r2SCAN meta-GGA gives PuMn2Si2 (space group I4/mmm) a Pu 6d contribution to N(EF) in states per eV per Pu atom of 0.26, a Pu 5f contribution to N(EF) in states per eV per Pu atom of 0.77, a Mn 3d contribution to N(EF) in states per eV per Mn atom of 0.32 and a Si 3p contribution to N(EF) in states per eV per Si atom of 0.087.

r2SCAN+rVV10 gives LiPb2SbSe4 (space group Imma, orthorhombic) a Pb 6s contribution to N(EF) in states per eV per Pb atom of 0.00, a Pb 6p contribution to N(EF) in states per eV per Pb atom of 0.002, a Sb 5s contribution to N(EF) in states per eV per Sb atom of 0.001, a Sb 5p contribution to N(EF) in states per eV per Sb atom of 0.004 and a Se 4p contribution to N(EF) in states per eV per Se atom of 0.001.

r2SCAN meta-GGA gives CaIr2V2 (space group I4/mmm, tetragonal) a Ca 3d contribution to N(EF) in states per eV per Ca atom of 0.26, a V 3d contribution to N(EF) in states per eV per V atom of 0.82 and an Ir 5d contribution to N(EF) in states per eV per Ir atom of 0.20.

r2SCAN meta-GGA predicts that AgCu2Sr2 (space group Immm, orthorhombic) has a Sr 4d contribution to N(EF) in states per eV per Sr atom of 0.53, a Cu 3d contribution to N(EF) in states per eV per Cu atom of 0.077 and an Ag 4d contribution to N(EF) in states per eV per Ag atom of 0.028.

r2SCAN meta-GGA predicts that YNi2Zn10 (space group Cmcm) has an Y 4d contribution to N(EF) in states per eV per Y atom of 1.09, a Ni 3d contribution to N(EF) in states per eV per Ni atom of 0.56 and a Zn 3d contribution to N(EF) in states per eV per Zn atom of 0.010.

r2SCAN meta-GGA gives La2Ni8P (space group Amm2, orthorhombic) a La 5d contribution to N(EF) in states per eV per La atom of 0.34, a La 4f contribution to N(EF) in states per eV per La atom of 0.045, a Ni 3d contribution to N(EF) in states per eV per Ni atom of 0.64 and a P 3p contribution to N(EF) in states per eV per P atom of 0.30.

r2SCAN meta-GGA gives CuRh5W4 (space group Pmmm, orthorhombic) a W 5d contribution to N(EF) in states per eV per W atom of 0.76, a Rh 4d contribution to N(EF) in states per eV per Rh atom of 0.39 and a Cu 3d contribution to N(EF) in states per eV per Cu atom of 0.21.

r2SCAN meta-GGA predicts that Y2Fe2Rh2IrB4 (space group Fmmm) has an Y 4d contribution to N(EF) in states per eV per Y atom of 0.35, a Fe 3d contribution to N(EF) in states per eV per Fe atom of 0.85, a Rh 4d contribution to N(EF) in states per eV per Rh atom of 0.31, an Ir 5d contribution to N(EF) in states per eV per Ir atom of 0.25 and a B 2p contribution to N(EF) in states per eV per B atom of 0.14.

r2SCAN meta-GGA gives AgIn (space group P-6m2, hexagonal) an Ag 4d contribution to N(EF) in states per eV per Ag atom of 0.049, an In 5s contribution to N(EF) in states per eV per In atom of 0.12 and an In 5p contribution to N(EF) in states per eV per In atom of 0.29.

r2SCAN meta-GGA predicts that La6P17Pd6 (space group I-43m, cubic) has a La 5d contribution to N(EF) in states per eV per La atom of 0.48, a La 4f contribution to N(EF) in states per eV per La atom of 0.030, a Pd 4d contribution to N(EF) in states per eV per Pd atom of 0.16 and a P 3p contribution to N(EF) in states per eV per P atom of 0.093.

r2SCAN meta-GGA predicts that Fe4SnTi (space group F-43m, cubic) has a Ti 3d contribution to N(EF) in states per eV per Ti atom of 0.32, a Fe 3d contribution to N(EF) in states per eV per Fe atom of 0.32, a Sn 5s contribution to N(EF) in states per eV per Sn atom of 0.011 and a Sn 5p contribution to N(EF) in states per eV per Sn atom of 0.29.

r2SCAN+rVV10 predicts that Sc6Sn2BiTe3 (space group C2/m) has a Sc 3d contribution to N(EF) in states per eV per Sc atom of 0.40, a Sn 5s contribution to N(EF) in states per eV per Sn atom of 0.001, a Sn 5p contribution to N(EF) in states per eV per Sn atom of 0.098, a Bi 6s contribution to N(EF) in states per eV per Bi atom of 0.002, a Bi 6p contribution to N(EF) in states per eV per Bi atom of 0.068 and a Te 5s contribution to N(EF) in states per eV per Te atom of 0.002.

r2SCAN meta-GGA predicts that Nb4Mn2In5 (space group P2/m) has a Nb 4d contribution to N(EF) in states per eV per Nb atom of 0.63, a Mn 3d contribution to N(EF) in states per eV per Mn atom of 0.62, an In 5s contribution to N(EF) in states per eV per In atom of 0.020 and an In 5p contribution to N(EF) in states per eV per In atom of 0.13.

r2SCAN meta-GGA gives Co4MgSn6 (space group I-42m, tetragonal) a Co 3d contribution to N(EF) in states per eV per Co atom of 0.78, a Sn 5s contribution to N(EF) in states per eV per Sn atom of 0.031 and a Sn 5p contribution to N(EF) in states per eV per Sn atom of 0.18.

r2SCAN meta-GGA predicts that AgMg5Ni4 (space group P4/mmm, tetragonal) has a Ni 3d contribution to N(EF) in states per eV per Ni atom of 0.35 and an Ag 4d contribution to N(EF) in states per eV per Ag atom of 0.027.

r2SCAN meta-GGA predicts that GaIn8Sn2 (space group Immm, orthorhombic) has an In 5s contribution to N(EF) in states per eV per In atom of 0.13, an In 5p contribution to N(EF) in states per eV per In atom of 0.27, a Ga 4s contribution to N(EF) in states per eV per Ga atom of 0.093, a Ga 4p contribution to N(EF) in states per eV per Ga atom of 0.31, a Sn 5s contribution to N(EF) in states per eV per Sn atom of 0.097 and a Sn 5p contribution to N(EF) in states per eV per Sn atom of 0.34.